Calculated properties

| Compound | Space group | Case | Functional | Remark | Result |
|---|---|---|---|---|---|
| monoclinic HfO2(001) on amorphous SiO2 | - | O atom (bonded to 2 Si at 1.61 to 1.63 Å with an angle of 149°; 3.4 Å from the defect's centre; 1.4 Å into the amorphous SiO2 from the interface) at an O vacancy (charge 0; 4.6 Å into the amorphous SiO2 from the interface) in a stack | r²SCAN ΔSCF on HSE06 geometries | atoms' shifts narrowly missed their lab check; one small model of the interface | ΔBE (O 1s, same atom, with defect minus without) 0.01 eV |
| surface-fluorinated bixbyite Y2O3(111) (F coverage: 3.1 atoms/nm²) | - | top Y atom (originally bonded to 3 O and 3 F) carrying 2 H (the surface has 2 F fewer), 1.94 nm² surface cell | r²SCAN+rVV10 | - | Bader charge of the Y atom 2.17 e; total Bader charge on the ligands -1.48 e; Y atom outward displacement -0.02 Å; shortest bond length between the Y atom and the surface 2.18 Å; Nb(Y–surface), remaining 4 |
| decomposition of surface-bound CH3F to surface-bound CH3 and fluorine adatom on Rh(100) | - | - | r²SCAN+rVV10//rev-vdW-DF2 | the same calculation in rev-vdW-DF2 missed its lab check; a lower path, on which other bonds change too, may exist | activation energy from the adsorbed reactant 1.35 eV; Ea,app (from the gas-phase reactant) 0.99 eV |
| aluminum nitride | - | C_N–B_Al, charge 0, spin 1/2, about C1 symmetry, nucleus: Al with 3 N at 1.87 to 1.91 Å and 1 C at 2.02 Å, 2.02 Å from the atom with the most spin | PBEsol on HSE06 geometries | - | quadrupole coupling constant CQ(²⁷Al) 4.21 MHz; atomic spin population (Voronoi partitioning) 0.027 electrons |
| pristine GaN(10-10) | - | band of the skeletal bend at N bonded to two C and two Ga (mixed with the skeletal bend at Ga bonded to four N; rock of CH3 bonded to N; the higher in wavenumber of 2 such; one mode per cell) at the reacting site after the step Hf(NMe2)4 → Hf(NMe2)3* + NMe2*, cell area 1.0 nm² | PBEsol | not checked against measurements; the product may have lower forms | IR intensity per cell with the field normal to the surface 0.1 km/mol |
| a rearranged form of α-cristobalite SiO2(101) with NH2, after adsorbing 1.2 HCl per nm² | - | 1.63 nm² cell | r²SCAN+rVV10 | the surface is metastable, as it has a lower form | mean Bader charge (added Cl held by hydrogen bonds alone) -0.80 e |
| amorphous In-Zn oxide (In:Zn = 1:5) | - | O atom (neighbours Zn at 1.92 Å (which has 3 O), Zn at 1.94 Å (4 O), In at 2.13 Å (6 O); 3.17 Å from the defect) at interstitial H (charge -1; as H on metal; nearest metals Zn at 1.7 Å, Zn at 1.7 Å, Zn at 1.7 Å, Zn at 3.3 Å and Zn at 3.4 Å) | LAK on r²SCAN geometries | such values missed their lab check; a learned potential made the glass; usually not the lowest form at this charge | nuclear quadrupole coupling constant C_Q of ¹⁷O -1.83 MHz; quadrupolar asymmetry parameter ηQ 0.74 |
| substitutional Al on the Si site near the interface of Si3N4 on the polar faces of Al0.25Ga0.75N | - | 0.8 Å into the amorphous Si3N4 from interface 2, the N face, (000-1), of Al0.25Ga0.75N against Si3N4, at a site bonded to 4 N | r2SCAN | one site in one model; shallow levels aren't counted | charge state with the lowest formation energy at every Fermi level in the Al0.25Ga0.75N gap -1 e |
| otherwise clean AlAs(110) | - | reaction SiH3* → SiH2* + H* (decomposition of an adsorbed fragment; the group's H moves to a surface Al atom that is two bonds from its site, and its Si atom bonds to a surface As atom that is three or more bonds from its site) at two bonded surface atoms (Al-SiH3 and As-H), 1.36 nm² cell | RPBE//r²SCAN+rVV10 | r2SCAN+rVV10 missed its lab check on barriers | activation energy 0.94 eV; Ea,rev 0.73 eV |
| amorphous In-Ga-O with In:Ga = 1:2 | - | In atom (bonded to 6 O; 3.98 Å from the defect) at interstitial H (charge +1; as a hydroxyl; nearest metals Ga at 2.5 Å, In at 2.6 Å, Ga at 2.7 Å, Ga at 2.8 Å and In at 3.2 Å) | HSE06 on r²SCAN geometries | such values missed their lab check, which had only other elements; a learned potential made the glass | ¹¹⁵In C_Q 371 MHz |
| amorphous Si40C44H60 (SiC:H, [H] = 42 at.%) | - | reaction Si-CH3 + H2S → Si-SH + CH4 of one molecule with one Si-CH3 bond, search over bonds of this kind, lowest result | r²SCAN on r²SCAN+rVV10 geometries | barely checked against measurements; the glass is a bond-switching model; probably about 0.2 eV too low, to judge by coupled cluster on molecules | transition-state energy relative to the gas-phase molecule and pristine glass 2.23 eV |
| bare Mo(110) | - | band of the C-C stretch of CH bonded to two C, Mo and Pt (mixed with the bend of CH bonded to two C and three Mo; skeletal bend at CH bonded to two C and three Mo; the lower in wavenumber of 2 such; one mode per cell) at the reacting site after the step Pt(MeCp)Me3 → Pt(MeCp)Me2* + Me*, 1.1 nm² cell | PBEsol | such values missed their lab check in r2SCAN+rVV10; other bonds also changed, which the equation doesn't show; the product may have lower forms | harmonic vibrational wavenumber ν̃ 747 cm-1 |
| V_As near the Al2O3/InAs(001) interface (In-terminated InAs) | - | depth 2.0 Å in InAs from interface 1, upper cation-terminated InAs(001)/Al2O3 interface | HISS | one site in one model; a metastable level in HSE06; a nearby site is lower; a lower state of another sort isn't counted; includes a wider rearrangement of the stack; the defect moves or rebonds away from this site; the same calculation in HSE06 missed its lab check | +2/+1 CTL relative to the InAs VBM 0.12 eV |
| 4H-silicon carbide | - | H interstitial next to a vanadium substitutional on Si, h configuration on the Si sublattice, M(q = 0) = 2 μ_B, M(q = -1) = 1 μ_B, with the q = 0 state metastable | HISS | a lower electronic state was found; one vibration describes it poorly; such barriers missed their lab check, and real ones can be far lower | classical thermal barrier for electron capture from the 1D configuration-coordinate model, starting charge state 0 0.06 eV; Marcus barrier height for electron trapping at the defect with charge 0 0.05 eV |
| amorphous oxide with a metal composition of In:Ga:Zn = 1:3:2 | - | O atom (neighbours Ga at 1.82 Å (which has 4 O), Ga at 1.88 Å (4 O), In at 2.11 Å (5 O)), pristine, quenched model 6 | LAK ΔSCF on r²SCAN geometries | not checked against measurements; a learned potential made the glass | ΔBE(O 1s) relative to the O mean in the defect-free film 0.18 eV |
| heavily tin-doped GaN (P63mc, 2.78% of the nitrogen replaced, 1.2×10²¹ dopant atoms/cm³) | - | periodic dopants in the neutral charge state, lattice vectors of the r2SCAN-relaxed undoped host, spin-orbit effects omitted | TASK on r²SCAN geometries | not checked against measurements | doped-to-pristine valence band velocity ratio with band folding removed, at the level reached by one hole per dopant 0.95; spectral weight retained by the unfolded valence band at the level one hole per dopant would reach 71 %; Sn-projected weight of the valence band at the energy reached by one hole per dopant 0.3 %; pre-doping valence-band weight on the substituted host atom at the energy reached by one hole per dopant 2.1 % |
| shorted capacitor of tetragonal (P42/nmc) Hf0.5Zr0.5O2 (100) between RuAl(110) electrodes | - | 8 cation planes thick, ordered alloy, clamped to the polar phase's lattice, pseudocubic indices, fourfold axis in the plane along the polar phase's long axis, CsCl-type RuAl strained to fit the film, abrupt single-domain model, at the narrower of its two interfaces | r²SCAN+rVV10 | not checked against measurements | areal density of O(film)–Al(electrode) contacts 8.8 per nm²; shortest O(film)–Al(electrode) distance 1.81 Å; mean interfacial bond length between film O and electrode Al 1.91 Å; areal density of O(film)–Ru(electrode) contacts 8.8 per nm²; shortest O(film)–Ru(electrode) distance 2.19 Å; mean interfacial bond length between film O and electrode Ru 2.24 Å |
| gaseous BMe2(dmae) | - | name: (2-dimethylaminoethoxy)dimethylborane | binary-encounter-Bethe (BEB) theory on G0W0 levels//ωB97X-D3(BJ) | not checked against measurements | electron energy E_max at peak ionization cross section 76 eV |
| bare β-Ga2O3(010) slab | - | etch step *GaF + HF(g) → *GaF-F + H (on 1 O), where F is shared with Ga (HF splitting its H-F bond; once the site has reacted with 1 HF), 1.37 nm² surface cell | HSE06-D3(BJ)//r²SCAN+rVV10 | not checked against measurements; a surface atom is also pulled from its site; the surface is metastable, as it has a lower form | E_rxn (product minus isolated reactants) -1.10 eV |
| clean anatase TiO2 (101) slab | - | reaction Ti* + 2 In(CH3)3(g) → [2 In in Ti's place, with 2 CH3 adsorbed]* + Ti(CH3)4(g) at a top Ti atom (originally bonded to 5 O), 1.55 nm² surface cell | rev-vdW-DF2//r²SCAN+rVV10 | not checked against measurements; a state may be metastable | reaction energy for the conversion step 2.41 eV |
| surface dissociation of adsorbed N2 to 2 adsorbed N atoms on the aluminum-terminated (100) facet of NiAl | - | - | optB88-vdW//rev-vdW-DF2 | the same calculation in rev-vdW-DF2 missed its lab check | activation energy from the adsorbed reactant 0.81 eV; Ea,app (from the gas-phase reactant) -0.27 eV |
| amorphous oxide with a metal composition of In:Ga:Zn = 3:1:2 | - | O atom (bonded to 3 In; 3.22 Å from the defect) at interstitial H (charge -1; as H on metal; nearest metals Zn at 1.7 Å, In at 1.8 Å, In at 2.8 Å, In at 2.8 Å and Ga at 3.4 Å) | r2SCAN | such values missed their lab check; a learned potential made the glass; usually not the lowest form at this charge | nuclear quadrupole coupling constant C_Q of ¹⁷O 4.59 MHz; quadrupolar asymmetry parameter ηQ 0.56 |
| the aqueous cleavage of the Si-N bond of Si(NH2)2(OH)-NHSiH3 (a cluster model of silicon nitride) by HF2⁻ | - | no further explicit waters, etchant at 1 mol/L, associative path | ωB97M-V/SMD//B3LYP-D4 | this method missed its lab check; with so few waters the separated reactants lie too high, so the etchant seems too reactive | electronic energy ΔE of the prereaction complex referenced to the free reactants -34.7 kJ mol⁻¹; electronic energy of the Si–F bond-forming first transition state with respect to the separated reactants 8.9 kJ mol⁻¹; electronic energy ΔE of the first intermediate (an adduct) with the separated reactants as zero -79.4 kJ mol⁻¹; electronic energy of the second transition state (hydrogen transfer) with respect to the isolated reactants 2.0 kJ mol⁻¹; electronic energy of the second intermediate (adduct) relative to the isolated reactants -44.0 kJ mol⁻¹; relative electronic energy of TS3 (Si-N scission, separated reactants set to zero) -42.1 kJ mol⁻¹ |
| Ru2Al3 | I4/mmm | Sc diffusion by exchange with a vacancy, occupying the Al lattice site, associated with a missing Al atom | optB86b-vdW on r²SCAN geometries | the same calculation in r2SCAN missed its lab check; an upper bound | activation energy of diffusion at a fixed vacancy concentration 1.08 eV |